Calculated properties

Task: estimate the TASK result for the Ge dangling bond backed by Ge_2O, with added SH, in the interface region of HfO2 on a Ge(001) substrate (0.3 Å into the Ge from interface 2, the lower (001) face of Ge against HfO2) (remark: one site in one model; one charge is only metastable; a lower structure may be missing; a nearby site is lower; a lower state of another sort isn't counted; the same calculation in HSE06 missed its lab check).
Answer: transition level above valence band of Ge (+1/0) -1.02 eV

Task: estimate the DD-PBE0 on HSE06 geometries result for the Cd–P complex (CdGa–PN) in GaN (charge 0, spin 1/2, about Cs symmetry, nucleus: Ga with 4 N at 1.93 to 1.95 Å, 4.91 Å from the atom with the most spin, mean of 2 alike).
Answer: quadrupole coupling eQVzz/h of ⁶⁹Ga -5.64 MHz and net spin on the atom (in its Voronoi cell) 0.003 electrons

Task: estimate the r2SCAN+rVV10 result for a free-standing (001) slab of polar orthorhombic (Pca21) Hf0.5Zr0.5O2 with 6 cation layers (polar axis c, Hf and Zr in alternate planes, 1×2 cell, with 2 × (OH⁻ added on the positive face and H⁺ added on the negative face), doped with 1 Ba for Hf and 1 O vacancy per 53 Å² cell, dopants in the outermost cation layer at the polarization's negative face) (remark: not checked against measurements).
Answer: mean effective coordination number of Ba 6.1, mean bond length of Ba 2.743 Å, mean Bader charge of Ba 1.63 e, shortest distance from Ba to O vacancy 1.41 Å and mean change in the bond vectors far from the dopants 0.01 Å

Task: estimate the G0W0@ωB97X-D3(BJ)//ωB97X-D3(BJ) result for gaseous GeMe(vinyl) (name: methyl(vinyl)germanium).
Answer: binding energy of occupied level 1 (counted from the highest, with levels of like energy grouped) 8.4 eV, binding energy of occupied level 2 (counted from the highest, with levels of like energy grouped) 10.4 eV, binding energy of occupied level 3 (counted from the highest, with levels of like energy grouped) 13.6 eV, binding energy of occupied level 4 (counted from the highest, with levels of like energy grouped) 14.1 eV, binding energy of occupied level 5 (counted from the highest, with levels of like energy grouped) 15.2 eV and binding energy of occupied level 6 (counted from the highest, with levels of like energy grouped) 16.4 eV

Q: What does r2SCAN on HSE06 geometries give for the B–H complex (B_Si–H_i) in HfSiO4 (I41/amd) (charge +1, spin 1/2, about C1 symmetry, nucleus: O with 1 B at 1.42 Å and 2 Hf at 2.15 to 2.22 Å, 2.49 Å from the atom with the most spin)?
A: The quadrupole coupling eQVzz/h of ¹⁷O is -3.63 MHz and the net spin on the atom (in its Voronoi cell) is 0.061 electrons.

Task: estimate the r2SCAN meta-GGA result for the Ge–N complex (GeLa–NO) in hexagonal La2O3 (charge +2, on the O site with 4 La at 2.37 to 2.45 Å).
Answer: Bader charge of O (one atom 4.0 Å from the defect's centre) -1.36 e, Bader charge of O (one atom 4.2 Å from the defect's centre) -1.40 e, Bader charge of La (one atom 4.2 Å from the defect's centre) 2.12 e, Bader charge of La (one atom 4.8 Å from the defect's centre) 2.11 e and Bader charge of La (one atom 5.1 Å from the defect's centre) 2.12 e

Task: estimate the r2SCAN molecular dynamics result for the recoil ejection of HfF from the surface of initially bare amorphous HfO2, then modified (O replaced by 2 F: 7.5 per nm²) (kick along the outward normal to the group HfF as a whole, which has 6 Hf-F bonds to the surface and whose Hf lies 1.82 Å below the highest atom, 1.19 nm² cell at 0 K, one trajectory after a recoil of 8.571 eV, the departing fragment being the kicked atoms with any ligands that hung on them, less any that have broken away) (remark: may be off, as the trajectory didn't conserve energy well; a learned potential made the glass).
Answer: force pulling the departing fragment back (at 20.04 fs) 4.90 eV/Å, force pulling the departing fragment back (at 41.04 fs) 6.32 eV/Å, force pulling the departing fragment back (at 69.59 fs) 3.61 eV/Å, force pulling the departing fragment back (at 119.34 fs) 0.32 eV/Å, force pulling the departing fragment back (at 179.34 fs) -0.26 eV/Å and force pulling the departing fragment back (at 248.34 fs) 1.95 eV/Å

Task: estimate the DFT (PBEsol) result for perovskite SrZrO3 with 2 N for O and 1 O vacancy in 8 formula units (lowest arrangement found, stress-free, space group P1) (remark: not checked against measurements).
Answer: computed band gap 2.53 eV

Q: What does rev-vdW-DF2 give for NH adsorbed on Al/Co-terminated CoAl(110) precovered with 6.6 AlCl per nm² (0.91 nm² cell)?
A: The shortest bond from adsorbate N to surface Al is 1.84 Å, the shortest bond from adsorbate N to surface Co is 1.93 Å and the N-H bond length within the adsorbate is 1.02 Å.

Task: estimate the HSE06 hybrid DFT result for the F–La complex (FO–LaAl) in α-Al2O3 (R-3c) (charge 0, spin 1/2, about C1 symmetry, nucleus: F with 1 Al at 1.75 Å and 1 La at 2.22 Å, part of the defect, 2.72 Å from the atom with the most spin) (remark: this charge is never the stable one; in a test radical the isotropic part was over 25% off the all-electron value).
Answer: principal ¹⁹F hyperfine value (smallest in size) 473 MHz, principal ¹⁹F hyperfine value (middle in size) 487 MHz, principal ¹⁹F hyperfine value (largest in size) 802 MHz and core-polarization part of the isotropic ¹⁹F hyperfine coupling -60.8 MHz

Task: estimate the r2SCAN meta-GGA result for Cu diffusion along the Σ7(321)[-111] STGB in fcc Rh (remark: this method missed its lab check; may depend on the cell's width).
Answer: migration barrier of the Cu interstitial or interstitialcy (along [1-45]) 2.06 eV

Task: estimate the HSE06 on r2SCAN geometries result for an O atom (bonded to 3 In; 3.25 Å from the defect) at interstitial H (charge +1; as a hydroxyl; nearest metals In at 2.5 Å, Ga at 2.5 Å, Zn at 2.9 Å, In at 2.9 Å and In at 3.1 Å) in In-Ga-Zn oxide (amorphous, 5:1:3 metal atomic ratio) (remark: such values missed their lab check; a learned potential made the glass; includes a lasting rearrangement of the glass).
Answer: quadrupole coupling C_Q of ¹⁷O 4.70 MHz

Task: estimate the r2SCAN molecular dynamics result for one impact of a neutral 15 eV Ar atom on (100)-oriented Si0.5Ge0.5 (2×1 surface reconstruction, termination of 1 Cl/dimer atom) (incident along the normal, aimed at a point 0.1 Å from the highest Si atom, on a line that passes 0.64 Å from Cl 1.9 Å above the top and 0.10 Å from Si at the top, slab at 0 K, depths below the host's highest atom, negative above it) (remark: one trajectory, not a mean).
Answer: gain in potential energy (at 1.3 fs) -0.01 eV, gain in potential energy (at 8.9 fs) 0.06 eV, gain in potential energy (at 16.6 fs) 0.92 eV, gain in potential energy (at 25 fs) 5.29 eV, gain in potential energy (at 29.2 fs) 7.25 eV and gain in potential energy (at 40.7 fs) 3.31 eV

Q: What does r2SCAN meta-GGA give for Ti on Nb's site in NbB2 (P6/mmm) (remark: not checked against measurements; the ideal crystal is unstable in this method)?
A: The solution energy (against bulk Ti and bulk Nb) is -1.22 eV.

Task: estimate the HSE06 on r2SCAN geometries result for an O atom (bonded to 1 Ga and 2 Zn at 1.78 to 1.95 Å) in amorphous Ga-Zn oxide (Ga:Zn = 2:1) (defect-free, quenched sample 7) (remark: such values missed their lab check; a learned potential made the glass).
Answer: quadrupole coupling C_Q of ¹⁷O 3.95 MHz

Q: What does HSE06 (relaxed in HSE06) give for H interstitial in amorphous In-Sn-Zn-O (In:Sn:Zn = 4:1:1) (remark: a learned potential made the glass; probably too shallow; leaves out levels buried in the valence band)?
A: The standard deviation over sites of the filled Kohn-Sham level of H (charge -1) is 0.13 eV.

Task: estimate the result of a mean-field microkinetic model on rev-vdW-DF2 (worse than guessing on published processes) for the PtF6/CH3OH thermal ALD process for Pt on Pt(111) (doses: 10 Pa for 2 s then 100 Pa for 10 s, with 5 s purges) (remark: this model missed its lab check; depends on steps whose barriers are unknown; etching, with solid C favoured; that may be false, as this functional puts deposition too far uphill; not yet steady).
Answer: net Pt growth per cycle (400 °C) -1.6 atoms/nm²

Task: estimate the RPBE result for diffusion of the pair of substitutional Sb and a vacancy on Si sites along the (112)[1-10] symmetric tilt grain boundary in C11b MoSi2 (remark: not checked against measurements).
Answer: segregation energy from the same defect in bulk MoSi2 (negative if bound) -2.97 eV

Q: What does HSE06 hybrid DFT give for Al on B's site in h-BN (P63/mmc) (net spin 0 μB at charge 0 and 1 μB at charge -1) (remark: one charge is never the lowest (negative U); one vibration describes it poorly; from an extrapolated curve; such values missed their lab check)?
A: The Huang Rhys factor (charge -1, from the geometry of charge 0) is 43.

Task: estimate the rev-vdW-DF2 result for the elementary step AlH(CH3)2* → Al(CH3)2* + H* on the Al/Ni-terminated NiAl(110) surface precovered by 1.2 iPr-amd nm⁻² (1.64 nm² cell, iPr-amd: N,N'-diisopropylacetamidinate) (remark: this method missed its lab check on clean surfaces' barriers; the clean surface's cell may differ in width).
Answer: energy of the transition state less that on the clean surface, both relative to the gas 0.06 eV

Q: What does optB86b-vdW on r2SCAN geometries give for dissolved Cr in RuSi (Pm-3m) (rich limits set by the pure elements or spontaneous vacancies, ignoring other compounds) (remark: the same calculation in r2SCAN missed its lab check)?
A: The equilibrium activation energy of diffusion by Si vacancies, from its most stable site (Ru-rich) is 3.77 eV and the equilibrium activation energy of diffusion by Si vacancies, from its most stable site (Si-rich) is 5.58 eV.

Task: estimate the r2SCAN meta-GGA result for an O atom (bonded to 3 Ga; 3.68 Å from the defect) (the lower in coupling of 2 such) at an O vacancy (charge 0; the missing O was bonded to 4 Ga; nearest metals Ga at 2.0 Å, Ga at 2.1 Å, Ga at 2.3 Å, Ga at 2.3 Å and Ga at 3.1 Å) in amorphous Ga2O3 (remark: such values missed their lab check; a learned potential made the glass).
Answer: quadrupole coupling C_Q of ¹⁷O 4.96 MHz and field-gradient asymmetry η 0.47

Q: What does HSE06 hybrid DFT give for La on Zr's site next to N on O's site in monoclinic ZrO2 (P21/c) (charge +1, spin 1/2, on the O site with 3 Zr at a mean 2.09 Å, about C1 symmetry, nucleus: La with 6 O at 2.24 to 2.44 Å and 1 N at 2.94 Å, part of the defect, 2.94 Å from the atom with the most spin) (remark: the isotropic part lacks core polarization)?
A: The principal ¹³⁹La hyperfine value (smallest in size) is 0.40 MHz, the principal ¹³⁹La hyperfine value (middle in size) is -2.08 MHz and the principal ¹³⁹La hyperfine value (largest in size) is -3.75 MHz.

Task: estimate the ωB97M-V/C-PCM//B3LYP-D4 result for the Si-O bond-breaking step in wet etching of Hf silicate by aqueous HF2⁻ (cluster model SiF3-OHf(OH)3) (3 further explicit waters, etchant at 1 mol/L, associative path) (remark: this method missed its lab check; the change with temperature is unreliable; the metal has fewer neighbors than in many solids, so may react far more easily than its film; the metal may hold too few waters; forms with a further bridge, which can be much lower, were left out).
Answer: log10 of the Eyring rate per bond in s⁻¹ (80 °C, 1 mol/L of etchant) 5.6